First-principles data

[r2SCAN] CaO2 (calcium peroxide) (Pna2_1, orthorhombic), (100)-oriented surface, top layer O, then Ca: filled surface states above valence top = 0.30 eV, empty surface states below conduction bottom = 0.85 eV, tensile surface stress averaged over directions = 0.5 N/m
[r2SCAN] Zr(AsO4)F (C2/m, monoclinic), (001)-oriented surface, top layer O, then As: filled surface states above valence top = 1.18 eV, tensile surface stress averaged over directions = 2.5 N/m
[r2SCAN] BaCu2O3 (Cmmm, orthorhombic), (111)-oriented surface, top layer O, then Cu: filled surface states above valence top = 0.13 eV, empty surface states below conduction bottom = 0.19 eV, tensile surface stress averaged over directions = 0.6 N/m
[r2SCAN] SiO2 (silica) (I-42d, tetragonal), (110)-oriented surface, top layer O, then Si: filled surface states above valence top = 1.80 eV, empty surface states below conduction bottom = 0.24 eV, tensile surface stress averaged over directions = -0.2 N/m
[r2SCAN] Mg3WN4 (Pmn21), (010) surface, ending in Mg2N2 over MgWN: filled surface states above valence top = 0.37 eV, empty surface states below conduction bottom = 0.69 eV, tensile surface stress averaged over directions = -0.8 N/m
[r2SCAN] Ba3Al10GeO20 (C2/m, monoclinic), (100)-oriented surface, top layer 2 O, then Ba: filled surface states above valence top = 0.37 eV, empty surface states below conduction bottom = 1.36 eV, tensile surface stress averaged over directions = 3.4 N/m
[r2SCAN] BaCuScS3 (Cmcm, orthorhombic), (011)-oriented surface, top layer Cu, then 2 S: filled surface states above valence top = 0.46 eV, tensile surface stress averaged over directions = 0.9 N/m
[r²SCAN+rVV10] BaTe3 (barium tritelluride) (P-42_1m, tetragonal), (100)-oriented surface, top layer Te, then BaTe: filled surface states above valence top = 0.15 eV, tensile surface stress averaged over directions = 0.4 N/m
[r²SCAN+U] Ba2La2NiTe2O12 (R-3, rhombohedral), (01-12)-oriented surface, top layer LaO, then O: filled surface states above valence top = 0.63 eV, empty surface states below conduction bottom = 0.30 eV, tensile surface stress averaged over directions = 0.4 N/m
[r²SCAN+U] NiMnSc2O6 (P2_1/c, monoclinic), (001)-oriented surface, top layer half a layer of Sc2O2, then O: filled surface states above valence top = 0.35 eV, tensile surface stress averaged over directions = -0.3 N/m
[r²SCAN+U] Ba2Ni2ClF7 (P2_1/m, monoclinic), (001)-oriented surface, top layer Cl, then Ba: filled surface states above valence top = 0.13 eV, empty surface states below conduction bottom = 0.32 eV, tensile surface stress averaged over directions = 0.5 N/m
[r2SCAN] ZnSnF6 (R-3), (01-12) surface, ending in half a plane of F over 2 F and ZnSn: filled surface states above valence top = 0.25 eV, tensile surface stress averaged over directions = 0.3 N/m
[r²SCAN+U] CaFeGaO4 (Cmcm), (010) surface, ending in half a plane of O over FeGa: filled surface states above valence top = 0.87 eV, tensile surface stress averaged over directions = 0.3 N/m
[r2SCAN] Ba2CaB6O12 (R-3c, rhombohedral), (10-110)-oriented surface, top layer O, then O and O: filled surface states above valence top = 0.87 eV, tensile surface stress averaged over directions = 0.1 N/m
[r2SCAN] Ba2CdB6O12 (R-3, rhombohedral), (01-15)-oriented surface, top layer O, then O and O: filled surface states above valence top = 0.78 eV, tensile surface stress averaged over directions = 0.4 N/m
[r2SCAN] MgAlBO4 (Pnma, orthorhombic), (100)-oriented surface, top layer Mg, then 2 O: filled surface states above valence top = 0.52 eV, empty surface states below conduction bottom = 2.23 eV, tensile surface stress averaged over directions = -4.3 N/m
[r2SCAN] Ba5B4O10F2 (C2/c, monoclinic), (10-1)-oriented surface, top layer Ba, then O: filled surface states above valence top = 0.24 eV, tensile surface stress averaged over directions = 0.0 N/m
[r2SCAN] Li2La2Ti3O10 (I4/mmm, tetragonal), (103)-oriented surface, top layer half a layer of TiO, then O: filled surface states above valence top = 0.88 eV, empty surface states below conduction bottom = 0.21 eV, tensile surface stress averaged over directions = 1.1 N/m
[r2SCAN] painite (CaAl9ZrO15(BO3)), (11-20)-oriented surface, top layer half a layer of Ca2Zr2B2, then O: filled surface states above valence top = 1.44 eV, empty surface states below conduction bottom = 0.80 eV, tensile surface stress averaged over directions = 1.3 N/m
[r2SCAN] Sr2SnO4 (strontium orthostannate) (Cmce, orthorhombic), (001)-oriented surface, top layer half a layer of O, then O: filled surface states above valence top = 0.31 eV, empty surface states below conduction bottom = 0.49 eV, tensile surface stress averaged over directions = 0.7 N/m
[r2SCAN] In2AlN3 (Cmc21), (310) surface, ending in N over In: filled surface states above valence top = 0.27 eV, tensile surface stress averaged over directions = -1.3 N/m
[r2SCAN] MgHfN2 (R-3m, rhombohedral), (10-17)-oriented surface, top layer half a layer of Mg, then N: filled surface states above valence top = 0.11 eV, tensile surface stress averaged over directions = 1.2 N/m
[r2SCAN] Sr3HfTi2O9 (P-3m1, trigonal), (10-12)-oriented surface, top layer half a layer of O, then Sr3HfTi2O3: filled surface states above valence top = 0.12 eV, tensile surface stress averaged over directions = 1.2 N/m
[r²SCAN+rVV10] monoclinic potassium hexachlorostannate, (010)-oriented surface, top layer Cl, then Cl: filled surface states above valence top = 0.19 eV, tensile surface stress averaged over directions = -0.1 N/m